- gaseous P(NMe2)2⁺, singlet, cation of: bis(dimethylamido)phosphorus: ωB97X-D3(BJ) r(P-N) (center to ligand) 1.614 angstrom, θ(N–P–N) 110 degrees
- clean ruthenium (0001) surface, reaction C5H14NSi* + H2O → SiMe3(NMe2) + OH* at a full inhibitor layer of (dimethylamino)trimethylsilane (bound by SiMe3(NMe2) → SiC5H14N* + ½ H2; 1.9 per nm²), cell footprint 1.57 nm²: r2SCAN+rVV10 q_Bader of the reacting C atom at the transition state -1.17 e, q_Bader of the reacting N atom at the transition state -1.39 e, q_Bader of the reacting O atom at the transition state -1.14 e, q_Bader of the reacting H atom at the transition state 0.44 e
- monoclinic (P21/c) ZrO2 with Y on 6.25% of the cation sites and Ta on 6.25% of the cation sites, clamped to the polar phase's (001) plane at 0% biaxial strain, in its own lowest orientation, one quasi-random Zr28Y2Ta2O64 cell: r2SCAN+rVV10 Bader charge of Y (average) 2.24 e, Bader charge of Zr (average) 2.68 e, Bader charge of Ta (average) 3.03 e, Bader charge of O (average) -1.34 e
- bare RuAl(110) surface, surface Ru atom (bonded to 6 Al and 4 Ru, and to 2 F of the adsorbate; 0.1 Å above the adsorbate-free surface's top heavy atom) beside reacted hexafluorobutadiene (split into 3 × F (on Al and Ru) and C4F3 (on Al and Ru)), surface coverage 1.00 nm⁻²: r2SCAN ΔSCF on r2SCAN+rVV10 geometries (remark: its lab check passed, but had no case like this; its calibration, in a metal, may not carry over; other products may be lower) Ru 3d5/2 BE (vs. EF, one-point calibration to experiment) 278.75 eV